Computed values

GFN1-xTB (tight binding) predicts that WMo3S3Se5 in P3m1 (remark: doubtful: it relaxed to a cell whose proportions differ from the given one's by over 8%) has a CBM effective mass of 0.97 m_e.